Simulation summary

formula	space group	case	theory	electronic DOS in a window of about ±0.2 eV centered on the Fermi energy [states/eV per atom]	spin polarisation in the vicinity of the Fermi level [%]	largest single-site spin moment (m_max) [Bohr magnetons]
U2PN2	P-3m1	(11-20) surface, 7.5 Å film	r²SCAN	0.569	97.76	1.650